Calculated properties

Compound; Symmetry; Case; Theory; Remark; Quadrupole coupling eQVzz/h of ¹⁷O [MHz]; Net spin on the atom (in its Voronoi cell) [electrons]
α-aluminum(III) oxide; R-3c, no. 167; Ge–Y complex (Ge_Al–Y_Al), charge 0, spin 1/2, about C3 symmetry, nucleus: O with 4 Al at 1.83 to 1.99 Å, 4.19 Å from the atom with the most spin, mean of 3 alike; r²SCAN on HSE06 geometries; this charge is never the stable one; 2.07; 0.005
monoclinic hafnium(IV) oxide; -; Si–Si complex (Si_Hf–Si_Hf), charge -1, spin 1/2, about C1 symmetry, nucleus: O with 1 Si at 1.67 Å and 2 Hf at 2.12 to 2.19 Å, 1.67 Å from the atom with the most spin; r²SCAN on HSE06 geometries; this charge is never the stable one; -3.34; 0.044